At the DFT (PBEsol) level, ScHf₅ in P-62m, no. 189 shows a DOS within ~0.4 eV of EF of 0.830 states/eV per atom.
At the r2SCAN meta-GGA level, O substituting for N (next to 2 Hf and 4 Zr) in HfZrN2 in P4/mmm (under +1% of biaxial strain in the (001) plane, 1 in 16) shows a DOS within ~0.4 eV of EF of 0.299 states/eV per atom.
At the RPBE level, ordered Sn₀.₃₇₅Si₀.₁₂₅Ge₀.₅ in P-43m, no. 215 shows a theoretical band gap of 0.00 eV.
According to DFT-LDA, a 2D form of ZnCoBr₄ has a theoretical band gap of 0.00 eV.
According to PET-OMAD-S (machine-learned potential), SnGeSi₁₀ in Cm, no. 8 has a bulk elastic modulus of 80 GPa.
According to PBE+D3(BJ), a 2D form of germanium monophosphide in C2/m, no. 12 (1 layer) has an average nearest-neighbor distance ⟨dNN⟩ of 2.355 angstrom, a geometric thickness (center to center of the outermost atoms) of 4.976 angstrom, a lattice parameter a of 3.635 angstrom and a cell length b of 21.18 angstrom.
According to PW91, the (111) surface of antifluorite Mg2Ge in Fm-3m (3.7 Å film) has an ionisation energy of 3.56 eV.
At the DFT (PBE) level, a SrGa₂In₂(010) slab in Imm2, no. 44 (7.3 Å film) shows a surface energy of 0.49 J/m^2.
According to r2SCAN+rVV10, a sheet of GeO in P4/nmm (1 layer) has a cleaving energy of 0.62 J/m^2.
According to r2SCAN meta-GGA, Sn_Al (site 3 of 3) in TiTaAl₆ in Cmmm, no. 65 (under +1.5% of biaxial strain in the (001) plane ({110} on the underlying tetragonal axes), 1 in 24) has a DOS within ~0.4 eV of EF of 0.267 states/eV per atom.
According to DFT (PBEsol), NaYPd₁₀ in P6/mmm, no. 191 has a DOS within ~0.4 eV of EF of 0.824 states/eV per atom.
According to DFT (PBEsol), a rock salt zirconium mononitride(001) slab (11.4 Å film) (remark: doubtful: the k-mesh, or the interpolation on it, may be too coarse) has a vacuum work function of 2.42 eV. Experiment gives ZrN (Fm-3m) a work function of 3.9 eV.
At the PBE+D3(BJ) level, a 2D form of 1T'-molybdenum(IV) telluride (1 layer) shows an average nearest-neighbor distance ⟨dNN⟩ of 2.731 angstrom, a geometric thickness (center to center of the outermost atoms) of 4.144 angstrom, a lattice parameter a of 3.375 angstrom and a cell length b of 6.345 angstrom.
According to r2SCAN meta-GGA, a neutral O vacancy in KCaCO3F in P-6m2 (28-atom cell) has an average outward movement of the atoms coordinating the defect site of -0.224 angstrom and a maximum atomic displacement in the host lattice of 0.224 angstrom.
At the WC level, Y_Ca in calcium fluoride hydride in F-43m, no. 216 (1 in 8) shows a total magnetization of the cell of 1 μ_B and a highest spin moment of any atom of 0.291 μ_B.
At the PBE0@PBE level, a wurtzite cadmium(II) sulfide(11-20) slab (6.2 Å film) shows a theoretical lowest direct bandgap of 3.708 eV. When bulk CdS (hexagonal, P63mc) is measured, the band gap is 2.42 eV.
According to SevenNet-0+D3(BJ) (machine-learned potential), cubic double perovskite barium yttrium niobate has an E_f of -3.16 eV/atom.
According to DFT-LDA, Sn₂CGe in P3m1, no. 156 has a DOS within ~0.2 eV of EF of 0.195 states/eV per atom and an average Fermi velocity of 4.090 10⁵ m/s.
At the DFT (PBE) level, Agᵢ⁰ in chlorargyrite (silver(I) chloride) (32-atom cell, Cl-rich) shows an E_f of 2.53 eV.
At the PET-MAD-S 1.6 (machine-learned potential) level, Mg2Zn2STe3 in Pmm2 shows a frequency of the highest optical mode at Γ in the computed cell of 340.0 cm^-1.
At the PBE+D3(BJ) level, a sheet of WReSe4 in Cm (2 layers) shows a vacuum work function of 4.08 eV.
According to DFT-LDA, rhombohedral Sb in R-3m has a lattice parameter a of 4.308 angstrom and a c of 10.97 angstrom. In the lab, it shows a = 4.307, c = 11.273 Å (trigonal).
At the DFT (PBEsol) level, a LiZn(110) slab in Pm-3m, no. 221 (12.9 Å film) shows a DOS within ~0.2 eV of EF of 0.403 states/eV per atom.
According to PBE+D3(BJ), a sheet of 1T-TiTe2 in P-3m1 (4 layers) has an average nearest-neighbor distance ⟨dNN⟩ of 2.747 angstrom, a geometric thickness (center to center of the outermost atoms) of 22.75 angstrom and an avg. interlayer spacing of 6.413 angstrom.
At the r2SCAN+D3(BJ) level, Cl_S (site 2 of 3) in ordered W₀.₂₅Mo₀.₇₅S₀.₇₅Se₁.₂₅ in P3m1, no. 156 (1 in 9) shows a lattice parameter a of 3.252 angstrom, a c of 25.55 angstrom, a mean distance between the dopant and its 3 nearest neighbours of 2.529 angstrom and a relative change in volume per atom of 0.118 %.
At the revTPSS level, Th2SiGeO8 in I-4m2 shows an average electron effective mass of 0.64 m_e.
At the WC level, a (110) film of RuRhAl2 (about 10 Å thick, with Si for the outermost Al) shows a theoretical band gap of 0.00 eV.
At the rVV10 level, a lithium calcium orthosilicate(100) slab in I-42m, no. 121 (12.6 Å film) (remark: doubtful: it includes the strain energy of another functional's geometry) shows a surface energy of 1.29 J/m^2.
According to Stillinger-Weber (force field), ordered Hg₀.₂Zn₀.₈Se₀.₂S₀.₄Te₀.₄ in R3m, no. 160 has a V/N of 24.7 Å³ per atom.
According to DFT (PBEsol), In₂AlAs₂Sb in Imm2, no. 44 has a theoretical occupied-unoccupied gap of 0.000 eV.
At the DFT (PBEsol) level, an ordered In₀.₈Ga₀.₂As(11-20) slab in R3m, no. 160 (4.2 Å film) shows an average nearest-neighbor distance ⟨dNN⟩ of 2.534 angstrom, a separation of the film's two opposite outermost atomic planes of 2.778 angstrom and a closest atom–atom distance of 2.401 angstrom.
At the MACE-MPA-0 (machine-learned potential) level, a carborundum(100) slab in Pmma, no. 51 (9.0 Å film) shows a surface energy of 1.53 J/m^2. Measurements on SiC (phase not stated) find a mean surface energy of 2.8 J/m² (ceramic).